Calculated properties

crystal	symmetry	system	method	remark	result
WSSe	-	two-dimensional crystal, biaxial in-plane strain ε = -0.8%	Stillinger-Weber (force field)	without LO-TO splitting	top zone-centre optical mode 482 cm⁻¹
orthorhombic SiGeO$_4$	Cmmm, #65	-	DFT-PBE	-	largest O–ligand distance in the first coordination shell 1.955 Å
tetragonal Co$_2$Ni$_3$Si$_{10}$	I4/mmm, #139	-	DFT-PBE	-	density of states N(E) averaged over approximately E$_F$ ± 0.4 eV 0.179 states/eV per atom
Fe2PtNi5	Pmmm	-1.2% biaxial strain in the (100) plane	DFT-PBEsol	-	mean atomic volume 11.2 Å³ per atom
cubic BaSrMgReO$_6$	F$\bar{4}$3m, #216	uniaxially strained by +1.5% along [001], zero transverse strain	PW91	-	total magnetic moment per atom 0.10 Bohr magnetons per atom
inverse spinel magnesium gallate	Imma, #74	-	DFT-r2SCAN	-	computed direct gap E$_g$,dir 3.446 eV
rhombohedral Li$_2$TaNbO$_6$	R3, #146	+2.25% biaxial strain parallel to (0001), zero out-of-plane strain	HSE06@PBE	-	computed direct gap E$_g$,dir 5.394 eV
HfAg3	Pm-3m	-	PET-OMat-S (machine-learned potential)	-	lowest ω$_{opt}$(Γ) (< 0 if imaginary) 66.45 cm⁻¹
trigonal AuCuSn$_2$	P$\bar{3}$m1, #164	uniaxial strain ∥ [0001]: +1.2%	PBEsol+SOC	-	density of states N(E) averaged over approximately E$_F$ ± 0.2 eV 0.324 states/eV per atom; mean magnitude of the group velocity on the Fermi surface 11.14 10⁵ m/s
InGaSTe	Pmn21	+3% uniaxial strain along [100], other dimensions held	GW (G₀W₀@PBE)	doubtful	computed band gap 1.38 eV
monoclinic GeSn$_2$N$_4$	P2$_1$/m, #11	+1.8% shear deformation between [100] and [010]	r2SCANh	-	computed direct gap E$_g$,dir 1.700 eV
cubic InI (indium(I) iodide)	Pm$\bar{3}$m, #221	-	B3LYP	-	computed band gap 2.12 eV